DFT results

[r2SCAN+rVV10] La2Ti3O9 (C2/m): bulk modulus = 206 GPa